First-principles data

With DFT-r2SCAN, we obtain for WCo3Al2 [P4/mmm] (-0.75% biaxial strain in the (001) plane) a unit-cell parameter a of 2.720 Å, a cell length c of 9.428 Å, a density of 9.871 g/cm³, an average nearest-neighbour interatomic distance of 2.453 Å, a d$_{min}$(Co–first shell) of 2.417 Å and a distance from Co to its farthest first-shell neighbor of 2.945 Å.
Calculations on chalcopyrite silver gallium selenide (ε_[110] = +2.4%, uniaxial) with DFT-HSE06 yield a unit-cell parameter a of 6.102 Å, a cell length c of 10.88 Å, a density of 5.506 g/cm³, an average nearest-neighbour interatomic distance of 2.487 Å, a d$_{min}$(Se–first shell) of 2.426 Å and a distance from Se to its farthest first-shell neighbor of 2.694 Å. In experiments on unstrained AgGaSe2 (I-42d), the density is 5.71 g/cm³ (single crystal). In experiments on unstrained AgGaSe2 (chalcopyrite, I-42d), a = 5.985, c = 10.9 Å (298 K).
With DFT-r2SCAN, we obtain for Pb$_3$Sn$_2$Se$_2$Te$_3$ [#160] a unit-cell parameter a of 4.475 Å, a cell length c of 54.76 Å, a density of 7.345 g/cm³ and an average nearest-neighbour interatomic distance of 3.129 Å.
Calculations on LaNiSiN [#129] with DFT-r2SCAN yield a unit-cell parameter a of 3.826 Å, a cell length c of 8.320 Å, a density of 6.536 g/cm³ and an average nearest-neighbour interatomic distance of 2.077 Å.
Calculations on GaSF [R3m] with HSE06+D3 yield a unit-cell parameter a of 3.640 Å, a cell length c of 15.23 Å, a density of 3.442 g/cm³ and an average nearest-neighbour interatomic distance of 1.937 Å.
With DFT-r2SCAN, we obtain for CsGeTeS2 [P1] a unit-cell parameter a of 7.218 Å, a cell parameter along the b axis of 7.497 Å, a cell length c of 7.607 Å, a density of 3.655 g/cm³, an average nearest-neighbour interatomic distance of 2.521 Å and a mean nearest-neighbor distance d$_{NN}$(Te) of 2.555 Å.
Calculations on Ra$_2$AsI [#166] with DFT-HSE06 yield a unit-cell parameter a of 4.973 Å, a cell length c of 25.80 Å, a density of 5.895 g/cm³, an average nearest-neighbour interatomic distance of 3.480 Å and a mean bond length at the Ra site for 3-fold coordination of 3.359 Å.
With DFT-r2SCAN, we obtain for Cd$_4$ZnS$_4$Se [#160] a unit-cell parameter a of 4.122 Å, a cell length c of 50.63 Å, a density of 4.828 g/cm³ and an average nearest-neighbour interatomic distance of 2.492 Å.
With DFT-r2SCAN, we obtain for ScTiN2 [R-3m] a unit-cell parameter a of 3.069 Å, a cell length c of 15.15 Å, a density of 4.872 g/cm³ and an average nearest-neighbour interatomic distance of 2.156 Å.
Calculations on SnGe$_3$ [#160] (under biaxial strain of +0.5% in the (0001) plane) with DFT-r2SCAN yield a unit-cell parameter a of 4.201 Å, a cell length c of 20.46 Å, a density of 5.360 g/cm³, an average nearest-neighbour interatomic distance of 2.515 Å, a d$_{min}$(Ge–first shell) of 2.457 Å and a distance from Ge to its farthest first-shell neighbor of 2.656 Å.
Calculations on LaNiO$_4$ [#2] (ε_[001] = +2%, uniaxial) with DFT-PBEsol yield a unit-cell parameter a of 3.875 Å, a cell parameter along the b axis of 3.936 Å, a cell length c of 5.941 Å, a density of 5.644 g/cm³, an average nearest-neighbour interatomic distance of 1.779 Å and a d$_{min}$(La–first shell) of 2.416 Å.
With DFT-r2SCAN, we obtain for Ta$_3$MoSi$_2$ [#42] a unit-cell parameter a of 5.042 Å, a cell parameter along the b axis of 8.603 Å, a cell length c of 8.649 Å, a density of 12.30 g/cm³ and an average nearest-neighbour interatomic distance of 2.579 Å.
Calculations on Ca$_2$Pt$_2$Cd [#12] with DFT-r2SCAN yield a unit-cell parameter a of 7.368 Å, a cell parameter along the b axis of 8.520 Å, a cell length c of 4.444 Å, a density of 8.691 g/cm³, an average nearest-neighbour interatomic distance of 2.815 Å and a mean bond length at the Ca site for 15-fold coordination of 3.370 Å.
Calculations on SiC [Imm2] (at 4 GPa) with DFT-r2SCAN yield a unit-cell parameter a of 3.050 Å, a cell parameter along the b axis of 5.606 Å, a cell length c of 5.175 Å, a density of 3.010 g/cm³, an average nearest-neighbour interatomic distance of 1.742 Å and a d$_{min}$(Si–first shell) of 1.867 Å. As measured, SiC (phase not stated) at ambient pressure has a density of 3.217 g/cm³ (298 K).
With DFT-HSE06, we obtain for YGaF$_6$ [#225] a unit-cell parameter a of 8.126 Å, a density of 3.375 g/cm³ and an average nearest-neighbour interatomic distance of 1.929 Å.
Calculations on Ta$_8$MnMo [#2] (at 2.5 GPa) with DFT-r2SCAN yield a unit-cell parameter a of 5.396 Å, a cell parameter along the b axis of 5.402 Å, a cell length c of 6.327 Å, a density of 15.75 g/cm³, an average nearest-neighbour interatomic distance of 2.706 Å and a d$_{min}$(Mn–first shell) of 2.703 Å.